Computed values

Q: What does rev-vdW-DF2 give for BH3 on B-precovered Ru(0001) (23.6 B/nm²) (lateral cell area: 1.02 nm²) (remark: the surface itself rearranges; the layer rearranges into a lower form than its reference; the search may have missed a lower arrangement of the layer)?
A: The net charge of the adsorbed species by Bader analysis is -0.21 e, the ΔΦ_ads is -0.10 eV and the highest harmonic wavenumber of the adsorbate is 2593 cm⁻¹.

Task: estimate the rev-vdW-DF2 result for SiH2Cl2 on amidinate-precovered (1.3 iPr-amd nm⁻²) Si-terminated CoSi2(111) (1.49 nm² cell, iPr-amd: N,N'-diisopropylacetamidinate).
Answer: net charge of the adsorbed species by Bader analysis -0.02 e, ΔΦ_ads 0.05 eV and highest harmonic wavenumber of the adsorbate 2213 cm⁻¹

Task: estimate the rev-vdW-DF2 result for CHCHN adsorbed on Ni/Si-terminated NiSi(010) (axes b < a < c).
Answer: net charge of the adsorbed species by Bader analysis -2.06 e, ΔΦ upon adsorption (1 adsorbate per 1.16 nm²) -0.28 eV and highest harmonic wavenumber of the adsorbate 3028 cm⁻¹

Q: What does rev-vdW-DF2 give for MoO2F2(ads) on C2H5-precovered Mo(110) with a C2H5 areal density of 3.6 × 10^14 cm⁻² (lateral cell area: 1.12 nm²)?
A: The net charge of the adsorbed species by Bader analysis is -1.91 e, the ΔΦ_ads is 0.82 eV and the highest harmonic wavenumber of the adsorbate is 556 cm⁻¹.

Task: estimate the rev-vdW-DF2 result for ScI3 on Al/Sc-terminated Al3Sc(111) with 5.2 preadsorbed I atoms/nm² (lateral cell area: 1.16 nm²) (remark: an adsorbed state may be short-lived).
Answer: net charge of the adsorbed species by Bader analysis -0.26 e, ΔΦ_ads 0.44 eV and highest harmonic wavenumber of the adsorbate 268 cm⁻¹

Q: What does rev-vdW-DF2 give for the SiH2CH3 adsorbate on a tetragonal WSi2(112) slab with Si termination and a pre-existing Si adlayer of 14.5 atoms/nm² (lateral cell area: 1.24 nm²) (remark: the search may have missed a lower arrangement of the layer)?
A: The net charge of the adsorbed species by Bader analysis is 0.13 e, the ΔΦ_ads is -0.24 eV and the highest harmonic wavenumber of the adsorbate is 3016 cm⁻¹.

Q: What does r2SCAN+rVV10 give for the C2H6/β-Si3N4(0001) adsorption system, bare surface (not dissociated, surface concentration 0.67E14 cm-2) (remark: the surface is metastable, as it has a lower form; at best metastable, as a reacted form is lower in r2SCAN+rVV10)?
A: The net charge of the adsorbed species by Bader partitioning is 0.03 e and the vacuum level shift upon adsorption is -0.51 eV.

Q: What does r2SCAN+rVV10 give for SF6 on aminated m-HfO2(001) with 3.8 nm⁻² of bridging NH2 and 3.8 nm⁻² of bridging OH (not dissociated, surface concentration 0.95E14 cm-2) (remark: the surface is metastable, as it has a lower form)?
A: The net charge of the adsorbed species by Bader partitioning is -0.03 e and the vacuum level shift upon adsorption is -0.12 eV.

Q: What does rev-vdW-DF2 give for the SiH2Cl2/CoSi(100) adsorption system (Co/Si-terminated, precovered with 13.7 Si atoms nm⁻²) (lateral cell area: 1.17 nm²)?
A: The net charge of the adsorbed species by Bader analysis is -0.08 e, the ΔΦ_ads is 0.31 eV and the highest harmonic wavenumber of the adsorbate is 2201 cm⁻¹.

Task: estimate the r2SCAN+rVV10 result for Ta(NMe2)5 adsorbed on Ge(100)-(2×1), with one H on each dimer atom (not dissociated, surface concentration 0.78E14 cm-2) (remark: at best metastable, as a reacted form is lower in r2SCAN+rVV10).
Answer: net charge of the adsorbed species by Bader partitioning -0.01 e and vacuum level shift upon adsorption -0.35 eV

Task: estimate the r2SCAN+rVV10 result for CoCp2 adsorbed on bare TiN(111), ending in Ti (coverage 1.08 per nm², intact) (remark: partly dissociated, with a bond stretched by over 18%; may include a change of the slab's magnetic state; the slab's magnetism is unchecked; the slab's magnetism is probably much exaggerated).
Answer: net charge of the adsorbed species by Bader partitioning -3.96 e, change in work function on adsorption (ΔΦ) -1.07 eV and size of the Hirshfeld-partitioned spin moment on the adsorbed species 0.05 Bohr magnetons

Task: estimate the r2SCAN+rVV10 result for SiH2(NHtBu)2 adsorbed on bare GaN(10-10) (coverage 0.55 per nm², intact) (remark: partly dissociated, with a bond stretched by over 18%).
Answer: net charge of the adsorbed species by Bader partitioning 0.29 e and vacuum level shift upon adsorption -0.68 eV

Task: estimate the r2SCAN+rVV10 result for aniline adsorbed on bare tetragonal W2N(001), of the β-Mo2N type (not dissociated, surface concentration 0.68E14 cm-2) (remark: the surface is metastable, as it has a lower form).
Answer: net charge of the adsorbed species by Bader partitioning -0.98 e and change in work function on adsorption (ΔΦ) -0.31 eV

Task: estimate the rev-vdW-DF2 result for BH2 on Cl-precovered Rh(211) (5.6 Cl/nm²) (lateral cell area: 1.07 nm²).
Answer: net charge of the adsorbed species by Bader analysis 0.15 e, ΔΦ_ads -0.12 eV and highest harmonic wavenumber of the adsorbate 1653 cm⁻¹

Task: estimate the rev-vdW-DF2 result for SiH3Cl* on Mo3Si(110) (Si-terminated) with 7.4 Br per nm² pre-adsorbed (lateral cell area: 1.35 nm²).
Answer: net charge of the adsorbed species by Bader analysis 0.00 e, ΔΦ_ads -0.10 eV and highest harmonic wavenumber of the adsorbate 2196 cm⁻¹

Task: estimate the rev-vdW-DF2 result for CH2(ads) on PF3-precovered Ir(111) with a PF3 areal density of 2.9 × 10^14 cm⁻² (lateral cell area: 1.03 nm²) (remark: an adsorbed state may be short-lived).
Answer: net charge of the adsorbed species by Bader analysis -0.19 e, ΔΦ_ads -0.14 eV and highest harmonic wavenumber of the adsorbate 2982 cm⁻¹

Q: What does rev-vdW-DF2 give for OH on Al/Co-terminated CoAl(110) with 13.2 preadsorbed O atoms/nm² (lateral cell area: 0.91 nm²) (remark: the surface itself rearranges; the layer rearranges into a higher form than its reference, and a lower one may exist; an adsorbed state may be short-lived; may include a further rebuilding of the surface)?
A: The net charge of the adsorbed species by Bader analysis is -0.84 e, the ΔΦ_ads is -0.65 eV and the highest harmonic wavenumber of the adsorbate is 3716 cm⁻¹.

Task: estimate the r2SCAN+rVV10 result for B2H6 on a fluorinated bixbyite Y2O3(111) slab with 3.1 F in bridging sites per nm² (not dissociated, surface concentration 0.52E14 cm-2) (remark: at best metastable, as a reacted form is lower in r2SCAN+rVV10).
Answer: net charge of the adsorbed species by Bader partitioning -0.02 e and vacuum level shift upon adsorption -0.09 eV

Task: estimate the rev-vdW-DF2 result for Ru(chd)(CO)3 adsorbed on Al-terminated RuAl(100) precovered with 22.3 Ru per nm² (1.61 nm² cell, chd: 1,3-cyclohexadiene) (remark: the surface itself rearranges; the layer rearranges into a higher form than its reference, and a lower one may exist; an adsorbate's ring lies on the surface, and has nearly left its metal; it may split as it lands; the search may have missed a lower arrangement of the layer).
Answer: net charge of the adsorbed species by Bader analysis -1.33 e, ΔΦ_ads -0.15 eV and highest harmonic wavenumber of the adsorbate 2993 cm⁻¹

Task: estimate the r2SCAN+rVV10 result for GaMe3 adsorbed on bare zinc-blende ZnS(110) (not dissociated, surface concentration 0.82E14 cm-2).
Answer: net charge of the adsorbed species by Bader partitioning -0.02 e and vacuum level shift upon adsorption -0.15 eV

Q: What does rev-vdW-DF2 give for AlH(CH3)2Cl* on Al/Cu-terminated θ-CuAl2(101) (remark: a bond is so stretched that an adsorbate may be little more than its pieces)?
A: The net charge of the adsorbed species by Bader analysis is -0.76 e, the ΔΦ upon adsorption (1 adsorbate per 1.41 nm²) is -0.02 eV and the highest harmonic wavenumber of the adsorbate is 2998 cm⁻¹.

Q: What does rev-vdW-DF2 give for SiH3 adsorbed on Si-terminated RhSi(011) (MnP type, axes b < a < c) carrying 10.1 preadsorbed F per nm² (lateral cell area: 1.58 nm²) (remark: the surface itself rearranges; the layer rearranges into a lower form than its reference; the layer has a lower arrangement that the search missed; may include a further rebuilding of the surface)?
A: The net charge of the adsorbed species by Bader analysis is 0.43 e, the ΔΦ_ads is -0.09 eV and the highest harmonic wavenumber of the adsorbate is 2171 cm⁻¹.

Task: estimate the r2SCAN+rVV10 result for aniline adsorbed on bare tetragonal SrTiO3(001), TiO2-ended (not dissociated, surface concentration 0.83E14 cm-2) (remark: the real surface's reconstruction is left out).
Answer: net charge of the adsorbed species by Bader partitioning 0.10 e and vacuum level shift upon adsorption -0.72 eV

Task: estimate the r2SCAN+rVV10 result for B2H6 adsorbed on fluorinated rutile SnO2(110), with 4.7 terminal F and 4.7 bridging F per nm² (coverage 0.78 per nm², intact) (remark: at best metastable, as a reacted form is lower in r2SCAN+rVV10).
Answer: net charge of the adsorbed species by Bader partitioning 0.03 e and vacuum level shift upon adsorption -0.10 eV